First-principles data

| crystal | symmetry | theory | remark | bulk over shear modulus | longitudinal sound speed [km/s] | transverse sound speed [km/s] | mean sound speed [km/s] | Debye temperature [K] | minimum lattice thermal conductivity [W/(m K)] |
|---|---|---|---|---|---|---|---|---|---|
| La2HfPt3Ge4 (lanthanum hafnium platinum germanide) | P-4m2, No. 115 | r²SCAN | metallic, and in good metals electrons carry most of the heat | 4.24 | 3.89 | 1.65 | 1.87 | 204 | 0.54 |